Computed values

formula  theory  remark  result
gas-phase abstraction from RhH(CO)4 by OH to form Rh(CO)4 and H2O  ωB97M-V//ωB97X-D3(BJ)  this method missed its lab check on transition metals' reaction enthalpies  ΔH of reaction at 298 K -201.6 kJ/mol; reaction free energy ΔG at 100 °C and 1 bar -205.5 kJ/mol; reaction free energy ΔG at 200 °C and 1 bar -206.4 kJ/mol; reaction free energy ΔG at 300 °C and 1 bar -207.0 kJ/mol; reaction free energy ΔG at 400 °C and 1 bar -207.6 kJ/mol
gas-phase reaction Si(iPr)F3 → SiHF3 + propene  r2SCAN-D4//PBE0-D3(BJ)  not checked against measurements  enthalpy change of the reaction at 298 K 132.7 kJ/mol